Simulation summary

Sn4Cu2Ni [C2/m, No. 12] was studied in GGA-PBEsol, where its D(E) averaged from about 0.2 eV below to about 0.2 eV above E_F equals 0.353 states/eV per atom, its Hill-averaged shear modulus G_H equals 41.35 GPa, its Young's modulus (Voigt–Reuss–Hill average) equals 108.2 GPa, its ν_VRH equals 0.308, its longitudinal wave velocity of the polycrystalline aggregate equals 4.204 km/s and its shear sound speed (polycrystalline) equals 2.214 km/s.
A15 IrMo3 (at a pressure of 5 GPa) was studied in HSE06, where its D(E) averaged from about 0.2 eV below to about 0.2 eV above E_F equals 0.802 states/eV per atom.
Ti3W2Al [P4/mmm] was studied in HISS, where its D(E) averaged from about 0.2 eV below to about 0.2 eV above E_F equals 0.617 states/eV per atom.
molybdenum triboride [R-3m, No. 166] was studied in optB88-vdW, where its D(E) averaged from about 0.2 eV below to about 0.2 eV above E_F equals 0.124 states/eV per atom.
Within HSE06, ZrNiCuSi2 [I-4m2] is found to have a D(E) averaged from about 0.2 eV below to about 0.2 eV above E_F of 0.197 states/eV per atom, a Hill-averaged shear modulus G_H of 95.06 GPa, a Young's modulus (Voigt–Reuss–Hill average) of 240.3 GPa, a single-crystal elastic constant C11 of 266.2 GPa, a single-crystal elastic constant C12 of 108.6 GPa and a single-crystal elastic constant C13 of 123.4 GPa.
Within LDA (VWN), IrCr2 [Fd-3m, No. 227] is found to have a D(E) averaged from about 0.2 eV below to about 0.2 eV above E_F of 0.738 states/eV per atom.
Within LDA, MoYSi [P4/nmm, No. 129] is found to have a D(E) averaged from about 0.2 eV below to about 0.2 eV above E_F of 0.844 states/eV per atom and a largest atomic spin magnetic moment of 0.000 μB.
NiAs-type SnCu [P63/mmc] was studied in LDA, where its D(E) averaged from about 0.2 eV below to about 0.2 eV above E_F equals 0.300 states/eV per atom and its average Fermi velocity equals 11.52 10⁵ m/s.
Ti2Nb [I4/mmm] was studied in HSE06, where its D(E) averaged from about 0.2 eV below to about 0.2 eV above E_F equals 1.238 states/eV per atom and its average Fermi velocity equals 3.575 10⁵ m/s.
Within HSE06, GaLaAlCa [F-43m, No. 216] is found to have a D(E) averaged from about 0.2 eV below to about 0.2 eV above E_F of 0.607 states/eV per atom and an average Fermi velocity of 5.926 10⁵ m/s.
Within TM, Au5Mn [P-62m, No. 189] (at a pressure of 9 GPa) is found to have a D(E) averaged from about 0.2 eV below to about 0.2 eV above E_F of 0.415 states/eV per atom, a spin polarization near E_F of -30.28 % and a largest atomic spin magnetic moment of 3.965 μB.
Within LDA, Sn3Se4Te2 [P-3m1, No. 164] is found to have a D(E) averaged from about 0.2 eV below to about 0.2 eV above E_F of 0.257 states/eV per atom.
Within optB88-vdW, TiNbNi2Zn2 [P-3m1] (+2% uniaxial strain along [1-100]) is found to have a D(E) averaged from about 0.2 eV below to about 0.2 eV above E_F of 0.471 states/eV per atom.
Within HSE06, NbWTiC3 [Cm] is found to have a D(E) averaged from about 0.2 eV below to about 0.2 eV above E_F of 0.483 states/eV per atom.
Y2N [R-3m, No. 166] was studied in HSE06+D3(BJ), where its D(E) averaged from about 0.2 eV below to about 0.2 eV above E_F equals 0.633 states/eV per atom.
NbCo2Si3 [P-4m2, No. 115] was studied in LDA (VWN), where its D(E) averaged from about 0.2 eV below to about 0.2 eV above E_F equals 0.455 states/eV per atom.
Within vdW-DF-C09, Hf3Te2 [I4/mmm] is found to have a D(E) averaged from about 0.2 eV below to about 0.2 eV above E_F of 0.549 states/eV per atom.
Within HISS, ZrHfCa2Sb4 [P2/m, No. 10] is found to have a D(E) averaged from about 0.2 eV below to about 0.2 eV above E_F of 0.117 states/eV per atom.
CaNiZn [Imma] was studied in AM05, where its D(E) averaged from about 0.2 eV below to about 0.2 eV above E_F equals 0.639 states/eV per atom.
Zn2PtTi3 [P4mm, No. 99] was studied in HSE06, where its D(E) averaged from about 0.2 eV below to about 0.2 eV above E_F equals 0.368 states/eV per atom.
Within HSE06, PbSn4GeSi2 [Cm, No. 8] (biaxial ε_∥ = -1.5%, (001) plane) is found to have a D(E) averaged from about 0.2 eV below to about 0.2 eV above E_F of 0.040 states/eV per atom, a strain energy of 4.090 meV/atom and a half-trace of the in-plane stress tensor (compression negative) of -1.522 GPa.
Hf3AlN2 [Immm] was studied in r2SCAN+SOC, where its D(E) averaged from about 0.2 eV below to about 0.2 eV above E_F equals 0.280 states/eV per atom.
Within HISS, ScNi [Pm-3m] is found to have a D(E) averaged from about 0.2 eV below to about 0.2 eV above E_F of 0.453 states/eV per atom and an average Fermi velocity of 8.917 10⁵ m/s.
Zr2Hf4Mg3 [P-1, No. 2] (at a pressure of 2 GPa) was studied in HISS, where its D(E) averaged from about 0.2 eV below to about 0.2 eV above E_F equals 0.374 states/eV per atom.